Within SevenNet-l3i5+D3(BJ) (machine-learned potential), ordered Cd<sub>0.8</sub>Zn<sub>0.2</sub>Se in No. 82 ((001) plane strained biaxially by -3.6%) is found to have an energy relative to the unstrained structure of 9.197 meV per atom and an avg. in-plane stress (+ = tension) of -1.518 GPa.

Within mBEEF, CW in No. 194 (lattice fixed to that of WN) is found to have a density of states within about 0.2 eV of the Fermi energy of 0.266 states/eV per atom.

AlGeMn<sub>2</sub>Pt<sub>2</sub>Ti<sub>2</sub> in No. 115 was studied in HSE06, where its density of states within about 0.2 eV of the Fermi energy equals 0.124 states/eV per atom, its near-E<sub>F</sub> spin polarization equals 88.35 % and its maximum atom-resolved spin moment equals 0.870 Bohr magnetons.

ordered K<sub>2</sub>Au<sub>2</sub>Sn<sub>0.5</sub>Ge<sub>0.5</sub> in No. 5 (lattice fixed to that of K<sub>4</sub>Au<sub>4</sub>SnPb) was studied in MS-PBEl, where its density of states within about 0.2 eV of the Fermi energy equals 0.273 states/eV per atom.

Cs<sub>2</sub>H<sub>2</sub>Te in No. 15 (+2% (010) biaxial strain, out-of-plane dimension fixed) was studied in PBEsol, where its energy relative to the unstrained structure equals 1.815 meV per atom and its avg. in-plane stress (+ = tension) equals 0.471 GPa.

Fe<sub>3</sub>SnTe<sub>2</sub> in No. 194 was studied in rVV10, where its volume equals 21.6 Å^3/atom.

GaInTe<sub>3</sub> in No. 160 was studied in optB88-vdW, where its density of states within about 0.2 eV of the Fermi energy equals 0.344 states/eV per atom.

Within rVV10, C<sub>2</sub>Cl<sub>3</sub>N in No. 36 (3 GPa) is found to have a volume of 17.1 Å^3/atom.

AlMnPtTi in No. 216 was studied in PET-OMat-S (machine-learned potential), where its bulk modulus B<sub>0</sub> equals 191 GPa.

Within LDA, ordered Cd<sub>0.75</sub>Hg<sub>0.25</sub>S<sub>0.25</sub>Se<sub>0.75</sub> in No. 6 is found to have a volume of 27.1 Å^3/atom.

Within r2SCAN, CrPt2Ga in P4/mmm is found to have an E<sub>form</sub> of -0.54 eV atom⁻¹.

Within PBEsol, AgPd<sub>2</sub>Zr in No. 194 is found to have a second-order elastic constant C<sub>33</sub> of 242.6 GPa, a second-order elastic constant C<sub>44</sub> of 28.06 GPa, a Voigt-Reuss-Hill Poisson ratio ν<sub>VRH</sub> of 0.388, an aggregate compressional wave velocity V<sub>P</sub> of 4.609 km/s, a transverse sound velocity v<sub>t</sub> of the polycrystalline aggregate of 1.975 km/s and a Debye characteristic temperature from elastic data of 256.1 K.

Br<sub>2</sub>CrFGa in No. 123 (antiferromagnetic order between adjacent (100) planes) was studied in TASK, where its density of states within about 0.4 eV of the Fermi energy equals 0.187 states/eV per atom and its maximum atom-resolved spin moment equals 3.845 Bohr magnetons.

AsCuK<sub>2</sub>PRb<sub>3</sub> in No. 160 was studied in DD-r²SCANH, where its calculated energy gap equals 2.03 eV.

Within PBEsol, MoIrCo6 in P4/mmm (remark: doubtful) is found to have a magnetocrystalline anisotropy energy (positive for an easy axis) of 0.295 meV per atom and a MAE density (easy axis if positive) of 4.232 MJ/m³.

Within PET-OMat-S (machine-learned potential), Ta2Mo5Co in Pmmm is found to have a bulk modulus B<sub>0</sub> of 227 GPa.